Computed values

gallium nitride, Os atom occupying a Ga lattice site, charge +2, spin 1/2, about Cs symmetry, nucleus: Ga with 4 N at 1.91 to 2.05 Å, 3.21 Å from the atom with the most spin, mean of 2 alike by PBEsol on HSE06 geometries → e²qQ/h for ⁶⁹Ga 32.6 MHz, integrated spin magnetization in the atom's Voronoi volume 0.013 electrons